At the r²SCAN-D4/SMD//B3LYP-D4 level, Si-Si scission by OH⁻(aq) (Si model cluster: SiH2(OH)-SiH(SiH3)2) (explicit solvation by 3 extra waters, 1 molar etchant, direct channel, not via an adduct) (remark: this method missed its lab check) shows a free energy of activation ΔG_act (25 °C, max. rise from reactants or any prior minimum) of 67.3 kJ/mol and a lg(k/s⁻¹) per bond from Eyring theory at 25 °C and c(etchant) = 1 mol/L of 1.0. At the DLPNO-CCSD(T)/CBS//B3LYP-D4 plus ωB97M-V/SMD solvation level, the aqueous cleavage of the Si-H bond of Si(SiH3)(CH3)(OH)-H (a cluster model of silicon with carbon) by F⁻ (associative pathway, 3 additional explicit waters, etchant concentration 1 mol/L) (remark: this method missed its lab check) shows a free energy of activation ΔG_act (25 °C, max. rise from reactants or any prior minimum) of 92.9 kJ/mol and a lg(k/s⁻¹) per bond from Eyring theory at 25 °C and c(etchant) = 1 mol/L of -3.5. At the PBE0-D3(BJ)/SMD//B3LYP-D4 level, Si-Ge bond rupture by the OH⁻ anion in aqueous media for the native-oxide-capped SiGe cluster model Si(OSiH3)(GeH3)2-GeH3 (associative pathway, 3 additional explicit waters, etchant concentration 1 mol/L) (remark: this method missed its lab check; rough, as its top isn't a saddle; ωB97M-V's barriers for Ge and SiGe are far above those from measured etch rates) shows a free energy of activation ΔG_act (25 °C, max. rise from reactants or any prior minimum) of 38.6 kJ/mol and a lg(k/s⁻¹) per bond from Eyring theory at 25 °C and c(etchant) = 1 mol/L of 6.0. According to PBE0-D3(BJ)/SMD//B3LYP-D4, the aqueous oxidation of the Si-Si bond of SiH2-SiH2 in the ring SiH2(SiH2)5 (a cluster model of amorphous silicon) by HO2⁻ (reactants plus 3 explicit H2O, etchant conc. 1 M, multistep oxidative route) (remark: this method missed its lab check) has a free energy of activation ΔG_act (25 °C, max. rise from reactants or any prior minimum) of 43.6 kJ/mol and a lg(k/s⁻¹) per bond from Eyring theory at 25 °C and c(etchant) = 1 mol/L of 5.2. At the ωB97M-V/C-PCM//B3LYP-D4 level, the aqueous cleavage of the Si-O bond of SiH-O at a corner of the cage Si4O6, whose other corners bear H (a cluster model of hydrogen silsesquioxane) by HF (associative pathway, 3 additional explicit waters, etchant concentration 1 mol/L) (remark: this method missed its lab check) shows a free energy of activation ΔG_act (25 °C, max. rise from reactants or any prior minimum) of 42.9 kJ/mol and a lg(k/s⁻¹) per bond from Eyring theory at 25 °C and c(etchant) = 1 mol/L of 5.3. At the PBE0-D3(BJ)/SMD//B3LYP-D4 level, the aqueous cleavage of the Ga-P bond of GaCl2(H2O)-PH2 (a cluster model of GaP) by HF (3 further explicit waters, etchant at 1 mol/L, a path on which the metal first binds the new group) (remark: this method missed its lab check; the metal has fewer neighbors than in many solids, so may react far more easily than its film; the metal may hold too few waters; ωB97M-V's barriers on metals are below measured ones) shows a free energy of activation ΔG_act (25 °C, max. rise from reactants or any prior minimum) of 33.9 kJ/mol and a lg(k/s⁻¹) per bond from Eyring theory at 25 °C and c(etchant) = 1 mol/L of 6.9. At the ωB97M-V/C-PCM//B3LYP-D4 level, the aqueous cleavage of the Si-O bond of Si(NH2)3-OSiH3 (a cluster model of silicon oxynitride) by HF with H3O⁺ (3 further explicit waters, etchant at 1 mol/L, its parts already together, associative path) (remark: this method missed its lab check; probably overstates the barrier, as another protonated group would leave first) shows a ΔG‡ at 25 °C (maximum rise in G from the reactants or any prior on- or off-path minimum) of 102.7 kJ/mol and a log10 k (Eyring, per bond, k in s⁻¹, 25 °C, 1 M preassociated etchant) of -5.2. At the ωB97M-V/C-PCM//B3LYP-D4 level, Si–O hydrolysis (cluster: Si(OSiH3)2F-OSiH3, model for: SiO2, reagent and solvent: water) (associative route in pure H₂O, 3 explicit waters in addition to the reactants) (remark: this method missed its lab check) shows a free energy of activation ΔG_act (25 °C, max. rise from reactants or any prior minimum) of 77.3 kJ/mol and a base-10 logarithm of the per-bond Eyring rate (s⁻¹) in neat water at 25 °C of -0.7. At the LC-ωPBE-D3(BJ)/SMD//B3LYP-D4 level, Si-Si scission by OH⁻(aq) (Si model cluster: Si(SiH3)3-SiH3) (explicit solvation by 3 extra waters, 1 molar etchant, direct channel, not via an adduct) (remark: this method missed its lab check) shows a free energy of activation ΔG_act (25 °C, max. rise from reactants or any prior minimum) of 77.0 kJ/mol and a lg(k/s⁻¹) per bond from Eyring theory at 25 °C and c(etchant) = 1 mol/L of -0.7. At the ωB97M-V/C-PCM//B3LYP-D4 level, the SiH(SiH3)2-GeH3 + CH3C(O)OOH reaction in water (Si-Ge bond oxidation, cluster model of SiGe) (concerted oxidation with 3 additional explicit waters, etchant concentration 1 mol L⁻¹) (remark: this method missed its lab check; ωB97M-V's barriers for Ge and SiGe are far above those from measured etch rates) shows a free energy of activation ΔG_act (25 °C, max. rise from reactants or any prior minimum) of 137.3 kJ/mol and a lg(k/s⁻¹) per bond from Eyring theory at 25 °C and c(etchant) = 1 mol/L of -11.3. According to ωB97M-V/C-PCM//B3LYP-D4, the aqueous cleavage of the Si-O bond of Si(OH)3-OSi(OH)3 (a cluster model of SiO2) by H2O2 (keeping its O-O bond) (3 further explicit waters, etchant at 1 mol/L, an alternative to the lowest path found, associative path) (remark: this method missed its lab check) has a free energy of activation ΔG_act (25 °C, max. rise from reactants or any prior minimum) of 89.0 kJ/mol. According to ωB97M-V/C-PCM//B3LYP-D4, water-induced Si–O bond scission of Si(OH)3-OH in aqueous medium (associative route in pure H₂O, 3 explicit waters in addition to the reactants) (remark: this method missed its lab check) has a free energy of activation ΔG_act (25 °C, max. rise from reactants or any prior minimum) of 98.7 kJ/mol and a base-10 logarithm of the per-bond Eyring rate (s⁻¹) in neat water at 25 °C of -4.5.